Task: estimate the PBE+U result for Ag2CrOF4 (Cmc2_1, No. 36).
Answer: formation energy -1.84 eV/atom

Q: What does PBEsol give for InAlO3 (R-3c, No. 167)?
A: The formation energy is -2.33 eV/atom.